Calculated properties

## GaAl7 (R-3m, No. 166)
LDA results
lattice constant a: 2.749 Å
lattice constant c: 59.23 Å
density: 3.324 g/cm³
mean distance to the nearest neighbour: 2.749 Å
mean distance from Ga to its 12 nearest neighbours: 2.869 Å